We ran DFT-r2SCAN on Cs2IBr3 (Cm) and found that its shear modulus (Hill average) is 2.84 GPa, its Young's modulus (Hill average) is 7.70 GPa, its Poisson's ratio (Hill average) is 0.357, its longitudinal speed of sound in a polycrystal is 1.908 km/s, its transverse speed of sound in a polycrystal is 0.899 km/s and its elastic Debye temperature is 81.85 K.

When CdHgZn6Se8 (Cm) is calculated with Stillinger-Weber (force field), the shear modulus (Hill average) is 27.34 GPa, the Young's modulus (Hill average) is 71.53 GPa, the highest zone-centre vibration of the computed cell is 328.9 cm⁻¹, the Poisson's ratio (Hill average) is 0.308, the longitudinal speed of sound in a polycrystal is 4.128 km/s and the transverse speed of sound in a polycrystal is 2.173 km/s.

When Ti₂RuCoSi₂ (Pmn2₁) is calculated with PET-OMat-S (machine-learned potential), the shear modulus (Hill average) is 80.36 GPa, the Young's modulus (Hill average) is 210.3 GPa, the Poisson's ratio (Hill average) is 0.308, the longitudinal speed of sound in a polycrystal is 6.823 km/s, the transverse speed of sound in a polycrystal is 3.592 km/s and the elastic Debye temperature is 497.8 K.

We ran SevenNet-l3i5 (machine-learned potential) on MoRuIrO6 (P3m1) and found that its shear modulus (Hill average) is 79.36 GPa, its Young's modulus (Hill average) is 218.8 GPa, its elastic constant C11 is 404.4 GPa, its elastic constant C12 is 234.6 GPa, its elastic constant C13 is 271.6 GPa and its elastic constant C33 is 344.3 GPa.

We ran PET-OMAD-S (machine-learned potential) on AlB₂PAs₂ (Imm2) and found that its shear modulus (Hill average) is 74.94 GPa, its Young's modulus (Hill average) is 183.9 GPa, its Poisson's ratio (Hill average) is 0.227, its longitudinal speed of sound in a polycrystal is 7.224 km/s, its transverse speed of sound in a polycrystal is 4.292 km/s and its elastic Debye temperature is 566.2 K.

When MgZn₃S₂Te₂ (Pm) is calculated with DFT-r2SCAN, the shear modulus (Hill average) is 24.05 GPa, the Young's modulus (Hill average) is 63.02 GPa, the Poisson's ratio (Hill average) is 0.310, the longitudinal speed of sound in a polycrystal is 4.381 km/s, the transverse speed of sound in a polycrystal is 2.298 km/s and the elastic Debye temperature is 263.1 K.

We ran EAM (force field) on FeCo₂Pt (I4̄m2) and found that its shear modulus (Hill average) is 46.59 GPa, its Young's modulus (Hill average) is 129.0 GPa, its elastic constant C11 is 221.9 GPa, its elastic constant C12 is 165.7 GPa, its elastic constant C13 is 177.1 GPa and its elastic constant C33 is 196.4 GPa.

When CuGaSe₂ (I4̄2m) is calculated with DFT-HSE06, the shear modulus (Hill average) is 9.25 GPa, the Young's modulus (Hill average) is 25.20 GPa, the elastic constant C11 is 69.66 GPa, the elastic constant C12 is 56.15 GPa, the elastic constant C13 is 16.18 GPa and the elastic constant C33 is 24.07 GPa.